- Y2CaS3 [P-3m1]: DFT-r2SCAN CIE L* 81, a* value -1, b* value 51, colour coordinate C* (CIELAB) 51
- Be17Ta2 [R-3m]: DFT-r2SCAN CIE L* 75, a* value 2, b* value -1, colour coordinate C* (CIELAB) 2
- In4Co [Im-3m]: DFT-r2SCAN CIE L* 82, a* value -4, b* value -6, colour coordinate C* (CIELAB) 7
- Ga2Ni5Ca [Immm]: DFT-r2SCAN CIE L* 83, a* value 0.00, b* value 6, colour coordinate C* (CIELAB) 6
- La2RhCu3Sn4 [P-4m2]: DFT-r2SCAN CIE L* 78, a* value -1, b* value 9, colour coordinate C* (CIELAB) 9
- Ca3AuGa2 [Cmmm]: DFT-r2SCAN CIE L* 84, a* value -1, b* value 12, colour coordinate C* (CIELAB) 12
- NbSrP [P4/nmm]: r2SCAN+rVV10 CIE L* 68, a* value 0.00, b* value -1, colour coordinate C* (CIELAB) 2
- Zn4IrRh5 [P4/mmm]: DFT-r2SCAN CIE L* 83, a* value 1, b* value 2, colour coordinate C* (CIELAB) 3